First-principles data

With SevenNet-l3i5 (machine-learned potential), we obtain for NiZrSi2 (Pmn21) a formation energy from the elements of -0.65 eV per atom.
Calculations on Bi2SO5 (Aem2) with PBEsol+D3 (remark: doubtful: it includes the strain energy of another functional's geometry) yield a formation energy from the elements of -1.40 eV per atom.
With revPBE+D3(BJ), we obtain for a freestanding sheet of BiSbSe2Te (R3m) (1 monolayer) a formation energy from the elements of -0.14 eV per atom.
With rSCAN, we obtain for Ta2InScO8 (Cm) (remark: doubtful: it includes the strain energy of another functional's geometry) a formation energy from the elements of -2.91 eV per atom.
Calculations on 1T-SnSe2 (P-3m1) with MS2 (remark: doubtful: it includes the strain energy of another functional's geometry) yield a formation energy from the elements of -0.40 eV per atom. In the lab, SnSe2 (P-3m1) shows a formation enthalpy of -124.7 kJ/mol (298 K).
Calculations on Au3Ag2Sr (Cmmm) with GGA-PBEsol yield a formation energy from the elements of -0.37 eV per atom.
With PET-OMAD-S (machine-learned potential), we obtain for GaScY2N4 (R3m) a formation energy from the elements of -1.43 eV per atom.
Calculations on romarchite (SnO) with PBEsol+D3(BJ) (remark: doubtful: it includes the strain energy of another functional's geometry) yield a formation energy from the elements of -1.40 eV per atom. Experimentally, it has a formation enthalpy of -285.8 kJ/mol (298 K).
With GGA-PBEsol, we obtain for Hf2TiMoSi8 (P2) (remark: doubtful: it includes the strain energy of another functional's geometry) a formation energy from the elements of -0.59 eV per atom.
With r²SCAN, we obtain for Al3GaIn5Sb3As6 (P31m) (remark: doubtful: it includes the strain energy of another functional's geometry) a formation energy from the elements of -0.34 eV per atom.
Calculations on FeCrTe2 (P-3m1) with GGA-PBEsol yield a formation energy from the elements of 0.06 eV per atom.
With LDA, we obtain for Li3PS4 (I-42m) (remark: doubtful: it includes the strain energy of another functional's geometry) a formation energy from the elements of -1.06 eV per atom.
Calculations on InAgS2 (Ama2) with SevenNet-0+D3(BJ) (machine-learned potential) yield a formation energy from the elements of -0.44 eV per atom.
With optB88-vdW, we obtain for Nb5TeSeS2 (Cm) (remark: doubtful: it includes the strain energy of another functional's geometry) a formation energy from the elements of -0.71 eV per atom.
With GGA-PBE, we obtain for PbGeSi4C4Sn2 (Cm) (remark: doubtful: it includes the strain energy of another functional's geometry) a formation energy from the elements of 0.42 eV per atom.
With LAK, we obtain for SnAlSr (P63/mmc) (remark: doubtful: it includes the strain energy of another functional's geometry) a formation energy from the elements of -0.40 eV per atom.